Simulation summary

According to DFT-LDA, PdNi3Ge4 (Pm) (at 15 GPa) has a density of states at the Fermi level of 0.241 states/eV per atom.

At the DFT (PBE) level, Ca2HfO6V (P4/mmm) shows a density of states at the Fermi level of 0.314 states/eV per atom and a spin polarisation near the Fermi level of 83.46 %.

At the PBE+D3(BJ) level, MoNbSSe3 (P3m1) (+3% (0001) biaxial strain, out-of-plane dimension fixed) shows a density of states at the Fermi level of 0.538 states/eV per atom, an energy relative to the unstrained cell of 23.73 meV/atom and a mean in-plane stress, positive in tension of 6.008 GPa.

At the DFT (PBEsol) level, O3RuSr (Cmcm) (under 10 GPa) (remark: doubtful: the k-mesh, or the interpolation on it, may be too coarse) shows a density of states at the Fermi level of 0.402 states/eV per atom.

At the DFT (r2SCAN) level, Al ((110) in-plane biaxial strain of -2.4%) shows a density of states at the Fermi level of 0.368 states/eV per atom and a mean Fermi velocity of 15.39 10⁵ m/s.

According to DFT-LDA, Al6TaTi (P4/mmm) has a density of states at the Fermi level of 0.269 states/eV per atom.

As measured, W (Im-3m) has a shear modulus of 160.6 GPa (bcc), a Young's modulus of 400 GPa (bcc), a C11 of 502 GPa (single crystal, 298 K) and a C12 of 198 GPa (bcc). At the DFT-LDA level, W (Im-3m) shows a density of states at the Fermi level of 0.435 states/eV per atom, a mean Fermi velocity of 8.576 10⁵ m/s, a shear modulus (Hill average) of 157.4 GPa, a Young's modulus (Hill average) of 409.9 GPa, an elastic constant C11 of 580.2 GPa and an elastic constant C12 of 227.7 GPa.

When CoSi2 (Fm-3m) is measured, the Young's modulus is 160 GPa, the C11 is 225 GPa (single crystal, 298 K, ultrasonic) and the C12 is 138 GPa (single crystal, 298 K, ultrasonic). According to DFT (PBE), CaF2-type CoSi2 has a density of states at the Fermi level of 0.350 states/eV per atom, a mean Fermi velocity of 7.425 10⁵ m/s, a shear modulus (Hill average) of 66.19 GPa, a Young's modulus (Hill average) of 176.8 GPa, an elastic constant C11 of 237.9 GPa and an elastic constant C12 of 149.6 GPa.

At the DFT (PBE) level, CuGaInNaO4 (P3m1) shows a density of states at the Fermi level of 0.158 states/eV per atom.

According to DFT-LDA, HfMoSe4 (P-6m2) (under 6 GPa) has a density of states at the Fermi level of 0.248 states/eV per atom.

At the revPBE+D3(BJ) level, Al2BiP (R-3m) (lattice parameters set to Al2PSb values) shows a density of states at the Fermi level of 0.368 states/eV per atom and a mean Fermi velocity of 10.39 10⁵ m/s.

According to DFT-LDA, NbS3Se3Sn2 (P3m1) ((0001) in-plane biaxial strain of -3%) has a density of states at the Fermi level of 0.268 states/eV per atom.

According to DFT (PBE), Pb6PAs3 (R-3m) (remark: doubtful) has a density of states at the Fermi level of 0.140 states/eV per atom.

According to optB86b-vdW, CGe3 (R3m) has a density of states at the Fermi level of 0.138 states/eV per atom.

According to PBE+D3(BJ), ReWS2Se2 (P-6m2) (+2% uniaxial strain along [1-100], other dimensions held) has a density of states at the Fermi level of 0.482 states/eV per atom, an energy relative to the unstrained cell of 3.724 meV/atom and a uniaxial stress, positive in tension of 3.481 GPa.

According to LAK, rock-salt ZrN (Fm-3m) has a density of states at the Fermi level of 0.341 states/eV per atom and a mean Fermi velocity of 10.17 10⁵ m/s.

At the DFT (PBEsol) level, CoFe2Ni (P4/mmm) (-0.75% uniaxial deformation along [100]) shows a density of states at the Fermi level of 1.117 states/eV per atom, a mean Fermi velocity of 3.029 10⁵ m/s, a spin polarisation near the Fermi level of -37.38 %, a largest spin moment on one atom of 2.524 μB, an energy relative to the unstrained cell of 0.354 meV/atom and a uniaxial stress, positive in tension of -0.578 GPa.

According to DFT (PBE), PbSiGeC (R3m) has a density of states at the Fermi level of 0.084 states/eV per atom.

At the DFT (PBEsol) level, NiO6Pr2Ti (Fm-3m) (remark: doubtful) shows a density of states at the Fermi level of 2.281 states/eV per atom and a spin polarisation near the Fermi level of 100 %.

According to DFT (r2SCAN), CNb2Se (Imm2) (lattice parameters set to Nb2SC values) has a density of states at the Fermi level of 0.170 states/eV per atom and a mean Fermi velocity of 4.410 10⁵ m/s.

According to revPBE, AlCu2InPt2 (P-6m2) has a density of states at the Fermi level of 0.295 states/eV per atom.

According to DFT (PBE), TlAlNP (R3m) (at 3 GPa) has a density of states at the Fermi level of 0.372 states/eV per atom.

At the DFT-LDA level, Ta3NbC4 (Pm-3m) shows a density of states at the Fermi level of 0.352 states/eV per atom.

According to PBE+D3(BJ), Ti2Se2STe (P3m1) has a density of states at the Fermi level of 0.517 states/eV per atom.